## C5H5N adsorbed on clean Re(0001), coverage 0.95 per nm², intact
vdW-DF2 results
shortest bond from adsorbate N to surface Re: 2.29 Å